Simulation summary

Compound; Symmetry; Case; Theory; Remark; a_iso(²⁷Al) [MHz]; b(²⁷Al) = (A∥ − A_iso)/2 [MHz]
sapphire (Al2O3); -; Mg–Hf defect pair (Mg_Al–Hf_Al), charge +1, spin 1/2, about C1 symmetry, nucleus: Al with 6 O at 1.81 to 2.00 Å, 1.84 Å from the atom with the most spin; PBEsol on HSE06 geometries; the isotropic part lacks core polarization; -17.9; 0.49
wurtzite AlN; P63mc; Cr on Al's site, charge -1, spin 2, about C3v symmetry, nucleus: Al with 4 N at 1.88 to 1.90 Å, 5.36 Å from the atom with the most spin, mean of 6 alike; HSE06; the isotropic part lacks core polarization; 0.29; 0.14